According to LDA, the (100) surface of TaMnPt2 (space group I4/mmm) (5.8 Å film) has a magnetic moment of 0.8 μB/atom. At the r²SCAN level, a Cu-for-Au substitution (6-fold site) in Au3Ni3Te8 (space group R-3m) (1 in every 6 substituted) shows a density of states within about 0.4 eV of the Fermi level of 0.615 states/eV per atom. At the r²SCAN level, KRbSe5 (space group Cm) shows an electron effective mass of 0.57 m_e. According to HSE, neutral Bi on the Pd site (site 5 of 5) in BiAuPd14 (space group P4/mmm) (32-atom supercell) has a density of states within about 0.4 eV of the Fermi level of 0.764 states/eV per atom. According to GGA-PBEsol, Bi4Ge3O12 (space group I-43d) has a formation energy of -1.5 eV/atom. According to HISS, an Al-for-Mg substitution in In3Hf2Mg (space group Cmmm) (1 in every 6 substituted) has a density of states within about 0.4 eV of the Fermi level of 0.295 states/eV per atom. At the rVV10 level, a sheet of MgSn4ZnO6 (space group Cm) (2 layers) shows an electron effective mass of 1.07 m_e. According to BLYP, the (100) surface of FeIr2Pt (space group I-4m2) (7.6 Å film) has a work function of 4.7 eV. According to rev-vdW-DF2, tetragonal AlPt3 (space group P4/mbm) has a density of states within about 0.4 eV of the Fermi level of 0.529 states/eV per atom. At the vdW-DF2 level, neutral Se on the Mo site (next to 6 S) in V2Mo2S5Se3 (space group Pm) (24-atom supercell) shows a density of states within about 0.4 eV of the Fermi level of 0.497 states/eV per atom. According to GGA-PBEsol, neutral Cu on the Ag site (4-fold site) in Al4CuAg3La2 (space group P-4m2) (pure-element reservoirs, 40-atom supercell) has a formation energy of 0.0 eV. According to vdW-DF-cx, the MoScO2(11-20) surface (space group R-3m) (thickness t = 6.0 Å) has an electron affinity of 1.7 eV. At the PET-OMat-S (machine-learned potential) level, the Au2MnMg(110) surface (space group Fm-3m) (thickness t = 4.5 Å) shows a surface energy of 0.9 J/m2. According to GGA-PBEsol, L12 AlCu3 has a volume of 12 Å³/atom. According to r2SCAN+D3(BJ)-ATM, a neutral Al vacancy (site 1 of 5) in GaAl7N8 (space group Amm2) (48-atom cell) (remark: doubtful: the moment doesn't fit the electron count, so bands are partly filled on this k-mesh) has a calculated widest gap near the Fermi level of 3.472 eV and a calculated gap between filled and empty levels of 0.000 eV. At the DSH level, a Lu-for-Sr substitution in double perovskite NbAlSr2O6 (1 in every 8 substituted) shows a calculated widest gap near the Fermi level of 4.774 eV, a calculated gap between filled and empty levels of 0.000 eV and a largest spin moment on one atom of 0.223 μB.